{"compound": "Lu2Mg2Zr", "space_group": "#139", "method": "rev-vdW-DF2", "remark": "doubtful: it includes the strain energy of another functional's geometry", "E_form [eV per atom]": 0.0}
{"compound": "ordered In1.5Al0.5NAs", "space_group": "#8", "method": "r2SCAN meta-GGA", "E_form [eV per atom]": -0.2}
{"compound": "CoSi", "space_group": "C2/m", "method": "AM05", "remark": "doubtful: it includes the strain energy of another functional's geometry", "E_form [eV per atom]": -0.7, "lab value": "CoSi (FeSi type, P213): formation enthalpy = -24 kcal/mol"}
{"compound": "Ba2CaO6Se", "space_group": "#225", "method": "MACE-MPA-0+D3(BJ) (machine-learned potential)", "E_form [eV per atom]": -2.4}
{"compound": "Ni2PdPtSi2", "space_group": "#99", "method": "HSE06 hybrid DFT", "E_form [eV per atom]": -0.8}
{"compound": "PbS2", "space_group": "#205", "method": "HSE06 hybrid DFT", "E_form [eV per atom]": -0.3}
{"compound": "ordered Cd0.25Zn0.75S0.25Se0.75", "space_group": "#8", "method": "DFT-LDA", "E_form [eV per atom]": -0.6}
{"compound": "ordered TaGe0.5Si1.5", "space_group": "#5", "method": "SG4", "remark": "doubtful: it includes the strain energy of another functional's geometry", "E_form [eV per atom]": -0.5}
{"compound": "GaAl2As2Bi", "space_group": "Cm", "method": "rev-vdW-DF2", "E_form [eV per atom]": -0.2}
{"compound": "B4MoTa2Zr", "space_group": "#25", "method": "TPSS", "E_form [eV per atom]": -0.8}
{"compound": "AgCuSn2", "space_group": "#123", "method": "HSE06 hybrid DFT", "E_form [eV per atom]": 0.1}
{"compound": "BaO6Pb2Ti", "space_group": "#99", "method": "mBEEF", "E_form [eV per atom]": -2.2}
{"compound": "TlInTe2", "space_group": "I-4m2", "method": "PET-OMat-S (machine-learned potential)", "E_form [eV per atom]": -0.3}
{"compound": "ordered Hf0.25Zr0.25Ti0.5N", "space_group": "#139", "method": "r2SCAN meta-GGA", "E_form [eV per atom]": -1.9}
{"compound": "La4O4Pb3Si", "space_group": "#107", "method": "DFT (PBEsol)", "E_form [eV per atom]": -2.1}
{"compound": "Cd2HgMg3Se6", "space_group": "#156", "method": "DFT (PBEsol)", "E_form [eV per atom]": -0.8}
{"compound": "As2Ga7P4Sb", "space_group": "#160", "method": "r2SCAN meta-GGA", "E_form [eV per atom]": -0.4}
{"compound": "BaIrGeO6", "space_group": "P312", "method": "r2SCAN meta-GGA", "remark": "not the ground state", "E_form [eV per atom]": -1.7}
{"compound": "CoIn2", "space_group": "I4/mcm", "method": "SevenNet-0 (machine-learned potential)", "E_form [eV per atom]": 0.0}
{"compound": "MnAu5", "space_group": "Cmmm", "method": "DFT (PBEsol)", "E_form [eV per atom]": 0.0}
{"compound": "SSeSn6Te4", "space_group": "#156", "method": "r2SCAN+rVV10", "E_form [eV per atom]": -0.3}
{"compound": "Cs4BeBi2", "space_group": "R-3m", "method": "r2SCAN+SOC", "E_form [eV per atom]": -0.4}
{"compound": "CdPt5Sb", "space_group": "#123", "method": "HSE06 hybrid DFT", "E_form [eV per atom]": -0.4}
{"compound": "ordered Cs0.5Rb0.5VAs2", "space_group": "#216", "method": "PET-MAD-S 1.6 (machine-learned potential)", "E_form [eV per atom]": -0.3}